Relaxed structures from a DFT study of F on O's site next to N on O's site in Y2O3 (Ia-3)

They can include metastable forms, forms that only their symmetry keeps from distorting, and reference structures, such as a clean host or a free molecule. Many lattices were held, and may come from another functional. Learned potentials proposed many of the starting structures, and made any amorphous part.

A supercell with the defect (1 F, 1 N, 94 O and 64 Y atoms, charge +1, net moment 1 μB), relaxed in HSE06:
160
Lattice="0 -10.6089 -10.6089 -10.6089 10.6089 0 10.6089 0 -10.6089" pbc="T T T"
O 6.802 -6.682 -20.17
O 9.559 -9.116 -19.835
O 1.378 -1.042 -19.727
Y 7.615 -5.304 -18.562
Y -2.305 0.003 -18.57
Y 5.303 -2.658 -18.215
Y -0.003 2.652 -18.218
O 9.232 -6.35 -17.396
O 3.923 -4.257 -17.395
O 1.38 1.044 -17.394
O 6.354 -6.798 -17.292
O 1.041 -3.817 -17.293
O -1.043 -1.485 -17.29
O 6.793 -3.928 -16.955
O -1.485 1.378 -16.951
O 3.809 -1.378 -16.944
Y 7.956 -7.61 -15.912
Y 5.308 -5.31 -15.913
Y 2.658 -3.014 -15.918
Y -2.67 -2.294 -15.93
Y -0.005 0.003 -15.916
Y 2.661 2.321 -15.934
O 3.816 -6.691 -14.87
O -1.495 -3.934 -14.889
O 9.121 -3.933 -14.868
O -3.812 1.378 -14.87
O 1.471 -1.411 -14.829
O 4.253 -3.823 -14.526
O -4.26 -1.484 -14.534
O 6.342 -1.491 -14.533
O 3.95 1.049 -14.45
O 1.07 1.484 -14.523
O -1.03 3.8 -14.52
O 3.924 -9.566 -14.427
O 6.691 -6.352 -14.424
O 1.371 -4.283 -14.437
O -1.383 -1.059 -14.424
Y -0.062 -2.729 -13.706
Y 5.306 -7.961 -13.612
Y 2.403 0.003 -13.366
Y -2.311 -5.32 -13.26
Y 3.002 -5.321 -13.262
Y -3.003 -0.003 -13.263
Y 7.607 -0.001 -13.263
Y -2.304 5.306 -13.258
Y 0 -7.961 -12.915
Y 5.31 -2.666 -12.917
Y -5.305 -2.647 -12.913
Y 0.001 2.67 -12.93
O 1.38 -6.351 -12.099
O -3.91 -4.254 -12.098
O 6.685 -4.261 -12.102
O 3.872 -1.084 -12.086
O -6.682 -1.041 -12.097
O -1.354 1.034 -12.091
O 1.384 4.247 -12.101
O 4.261 -6.801 -11.992
O -1.017 -3.789 -12.003
F 1.015 -1.599 -11.979
O -4.249 1.49 -11.991
O 6.341 1.49 -11.992
O 4.287 3.846 -11.992
O -1.049 6.794 -11.987
O 1.486 -9.228 -11.655
O -1.492 -6.677 -11.655
O -3.808 -1.378 -11.653
O 6.772 -1.378 -11.655
O -1.486 3.917 -11.659
O 3.82 -3.936 -11.642
N 1.588 1.286 -11.628
Y 2.652 -7.614 -10.609
Y -5.29 -5.289 -10.606
Y 0.006 -5.311 -10.61
Y -2.654 -3 -10.61
Y -7.957 -2.301 -10.608
Y -5.305 -0.002 -10.605
Y 5.301 0.021 -10.618
Y -2.669 2.315 -10.614
Y 7.957 2.306 -10.609
Y 2.682 3.061 -10.597
Y -5.297 5.291 -10.61
Y -0.005 5.309 -10.604
Y -2.657 7.613 -10.607
Y 2.74 -2.343 -10.532
Y -0.073 0.05 -10.525
O 1.501 -3.922 -9.564
O -6.794 1.378 -9.565
O 3.803 1.389 -9.572
O -3.811 3.923 -9.566
O 1.488 6.688 -9.566
O -1.495 9.23 -9.564
O -1.499 -1.382 -9.55
O 1.043 -6.793 -9.229
O -4.248 -3.806 -9.224
O -6.348 -1.49 -9.223
O 4.272 -1.494 -9.222
O 1.385 -1.055 -9.175
O -1.059 1.49 -9.219
O 1.043 3.832 -9.218
O -4.267 6.792 -9.229
O -1.371 -4.259 -9.124
O -3.924 1.047 -9.117
O 6.676 1.042 -9.127
O -6.684 4.259 -9.121
O 3.944 4.282 -9.103
O -1.385 6.351 -9.121
Y -0.002 -2.661 -8.3
Y -5.307 2.652 -8.306
Y 5.311 2.66 -8.302
Y -0.002 7.959 -8.307
Y 2.308 -5.312 -7.954
Y -7.61 -0.002 -7.957
Y 2.997 0.015 -7.957
Y -3.002 5.305 -7.959
Y 2.303 5.314 -7.955
Y -2.324 -0.003 -7.932
Y 0.006 2.656 -7.606
Y -5.297 7.952 -7.598
O -3.925 -1.053 -6.793
O 1.376 1.035 -6.804
O -1.381 4.253 -6.802
O -6.684 6.35 -6.795
O -3.924 9.566 -6.795
O 1.045 -3.816 -6.687
O -1.046 -1.495 -6.684
O -6.347 1.492 -6.691
O 4.256 1.489 -6.693
O -4.261 3.817 -6.686
O 3.811 -1.377 -6.358
O -1.492 1.378 -6.35
O -9.117 3.924 -6.351
O 1.491 3.916 -6.352
O -3.814 6.687 -6.35
Y 0.005 -5.3 -5.304
Y -2.65 -2.315 -5.298
Y -5.283 0.003 -5.324
Y -0.003 -0.004 -5.299
Y 5.299 0.003 -5.306
Y 2.654 2.299 -5.303
Y -2.654 2.998 -5.308
Y -5.304 5.306 -5.307
Y 0.003 5.275 -5.325
Y -7.957 7.612 -5.304
O 1.488 -1.381 -4.259
O -3.809 1.382 -4.26
O -6.79 3.926 -4.261
O 1.044 1.49 -3.927
O -1.048 3.812 -3.927
O -6.346 6.798 -3.926
O -1.384 -1.05 -3.813
O -3.921 4.263 -3.814
O -9.226 6.349 -3.814
Y 0.002 -2.653 -2.997
Y -5.297 2.668 -2.999
Y 2.304 -0.001 -2.651
Y -7.6 5.314 -2.655
O -1.386 1.048 -1.49
O -9.564 9.12 -1.38
O -6.788 6.692 -1.043
Y -0.001 0.001 -0.002
